First-principles data

Task: estimate the hybrid DFT (HSE06) result for Cd2HfO4 (C2/m) (temperature: 300).
Answer: lattice thermal conductivity along the most conductive direction at 300 K from the Boltzmann transport equation with HSE06 9.77 W m⁻¹ K⁻¹, Tr(κ_L)/3 of the isotope-pure crystal at 300 K from the phonon Boltzmann equation with HSE06 7.01 W m⁻¹ K⁻¹, fraction of the scattering of heat-carrying phonons arising from four-phonon (4ph) processes in an HSE06 Boltzmann transport calculation at 300 K 12.5 %, cutoff MFP giving half of the total lattice thermal conductivity at 300 K by the BTE with the HSE06 hybrid functional 22.3 nm, lattice thermal conductivity κ_a at 300 K (Boltzmann transport, HSE06 hybrid functional) 4.75 W m⁻¹ K⁻¹ and phononic thermal conductivity κ_ph parallel to the crystallographic b axis at 300 K from the BTE at the HSE06 level 9.77 W m⁻¹ K⁻¹

Task: estimate the optB86b-vdW result for Ba3CaSi2 (Ibam).
Answer: ΔH_f -0.41 eV/atom